Computed values

With r²SCAN+rVV10, we obtain for the (012) facet of orthorhombic ZnSn₃Sb₂ (space group Pmma) a vacuum work function of 4.35 eV. Calculations on the (120) facet of mattagamite (cobalt ditelluride) with r2SCAN meta-GGA yield a vacuum work function of 4.88 eV. Calculations on the (103) facet of orthorhombic Y₂CrNiSi₄ (space group Pmmn) with r2SCAN meta-GGA yield a vacuum work function of 3.59 eV. With r2SCAN meta-GGA, we obtain for the (111) surface of CaNi4Ga2 (space group P42/mnm) (no spin) a vacuum work function of 3.61 eV. Calculations on the (211) facet of cubic perovskite strontium ferrate(IV) (space group Pm-3m) with r2SCAN meta-GGA yield a vacuum work function of 5.27 eV. With r²SCAN+rVV10, we obtain for the (112) surface of Y2Rh3AuCd2 (space group P-4m2) a vacuum work function of 3.96 eV. With r2SCAN meta-GGA, we obtain for the (210) surface of ScZnIn (space group F-43m) a vacuum work function of 3.89 eV. With r2SCAN meta-GGA, we obtain for the (10-12) facet of trigonal La₅Rh₃Se₂ (space group P-3m1) a vacuum work function of 2.63 eV. With r2SCAN meta-GGA, we obtain for the (110) facet of cubic Co₆RhPd (space group Fm-3m) a vacuum work function of 4.55 eV. Calculations on the (011) surface of V2GeAs (space group P21/m) with r2SCAN meta-GGA yield a vacuum work function of 4.49 eV. Calculations on the (112) surface of TaV2Mo2C3 (space group I4/mmm) with DFT (PBEsol) yield a vacuum work function of 3.82 eV. With r2SCAN meta-GGA, we obtain for the (101) facet of tetragonal MoFe₂Ga₄ (space group I4/mmm) a vacuum work function of 4.20 eV. Calculations on the (111) facet of cubic ScPt₂Zn (space group Fm-3m) with r2SCAN meta-GGA yield a vacuum work function of 4.59 eV. With r2SCAN meta-GGA, we obtain for the (10-13) facet of hexagonal MnPtGa (space group P6₃/mmc) a vacuum work function of 4.31 eV. With r2SCAN meta-GGA, we obtain for the (31-3) facet of monoclinic Zr₄PtSi₄ (space group C2/m) a vacuum work function of 3.81 eV. Calculations on the (102) facet of tetragonal TaNb₂ (space group I4/mmm) with r2SCAN meta-GGA yield a vacuum work function of 4.21 eV.